Compound & System & Functional & Remark & Result \\
\hline
α-quartz SiO2(0001) with 9.7 geminal silanols per nm² & etch step (*O)2Si(OH)2 + HF(g) → (*O)SiF(OH)2 + *OH (HF breaking the Si-O back bond, with a neighbouring group of the surface as the proton's relay), 1.44 nm² cell & HSE06-D3(BJ)//r2SCAN+rVV10 & r2SCAN+rVV10 missed its lab check on barriers; a higher saddle may lie on the way & ΔE‡ relative to the adsorbed state 1.95 eV; transition-state energy relative to the separated reactants 1.39 eV; activation energy of the reverse reaction 0.81 eV \\
Si(100)-(2×1) with H-Si-Si-H surface dimers (one H per dimer atom) & reaction Si-H* + Hf(MeCp)2Me2 → Si-Me* + HfH(MeCp)2Me (Hf(MeCp)2Me2 = dimethylbis(methylcyclopentadienyl)hafnium), 1.18 nm² periodic slab model & HSE06-D3(BJ)//r2SCAN+rVV10 & r2SCAN+rVV10 missed its lab check on barriers; crowded by its periodic images & ΔE‡ (from the adsorbed state) 1.06 eV \\